[DFT (PBEsol)] Ni4 Zn1, (110) surface slab, ≈12-Å-thick layer, film plane {210} in the underlying cubic frame: unit cell dimension a = 3.510 Å, b-axis lattice constant = 7.832 Å, mean nearest-neighbour distance = 2.411 Å, thickness t measured between outermost atomic centres = 10.70 Å